Computed values

[r2SCAN meta-GGA] BaSrNi4Ge2 (space group P-6m2, hexagonal), (0001) slab, half a layer of Ba termination above Ni: surface energy per unit area = 0.82 J/m^2
[r2SCAN meta-GGA] GeSiS4 (space group I-4), (110) surface, ending in half a plane of Ge over S: surface energy per unit area = 0.55 J/m^2
[r2SCAN meta-GGA] Th2Pd2In (space group P4/mbm, tetragonal), (201) slab, Pd termination above Th: surface energy per unit area = 1.19 J/m^2
[r2SCAN meta-GGA] CaMg2Ag (space group Cmcm, orthorhombic), (100) slab, CaMg2Ag termination above CaMg2Ag: surface energy per unit area = 0.81 J/m^2
[r2SCAN meta-GGA] LuFe2Si2 (space group I4/mmm), (103) surface, ending in Fe over Si: surface energy per unit area = 1.71 J/m^2
[r2SCAN meta-GGA] Co3Ga2Ge2 (space group Immm, orthorhombic), (001) slab, half a layer of Co termination above Ga: surface energy per unit area = 1.71 J/m^2
[r2SCAN meta-GGA] A15 Nb3Au, (110) slab, half a layer of Au termination above Nb: surface energy per unit area = 2.46 J/m^2
[r2SCAN meta-GGA] Au2P3 (space group C2/m, monoclinic), (110) slab, half a layer of Au termination above Au and P: surface energy per unit area = 0.93 J/m^2
[r2SCAN meta-GGA] L10 CuAu, (101) slab, CuAu termination above CuAu: surface energy per unit area = 1.12 J/m^2
[r2SCAN+rVV10] AuI (space group P42/ncm, tetragonal), (001) slab, I termination above 2 Au: surface energy per unit area = 0.15 J/m^2
[r2SCAN+U] Cu2NiO3 (space group Pmmn), (100) surface, ending in Cu2NiO3 over Cu2NiO3: surface energy per unit area = 1.16 J/m^2
[r2SCAN meta-GGA] HoNi2Ge2 (space group I4/mmm), (103) surface, ending in Ni over Ge: surface energy per unit area = 1.22 J/m^2
[r2SCAN meta-GGA] ScNiAl2 (space group Cmcm, orthorhombic), (010) slab, Sc termination above 2 Al: surface energy per unit area = 1.64 J/m^2
[r2SCAN meta-GGA] Ti6N5 (space group C2/m), (10-1) surface, ending in Ti over Ti4N5: surface energy per unit area = 1.69 J/m^2
[r2SCAN meta-GGA] PrMnB4 (space group Pbam), (110) surface, ending in PrB over B: surface energy per unit area = 2.27 J/m^2
[r2SCAN meta-GGA] CaRh2In2 (space group P4/mbm), (201) surface, ending in Rh over In: surface energy per unit area = 0.98 J/m^2